First-principles data

According to SCAN, tetragonal strontium aluminum titanium oxide (SrAl2TiO6) (No. 121) has an electron band mass of 1.40 mₑ.
Experiment gives unstrained AlAs (zincblende, F-43m) an electron mass of 0.35 m_e (300 K). According to GGA-PBE, cubic AlAs (-1% (001) biaxial strain) has an electron band mass of 0.32 mₑ.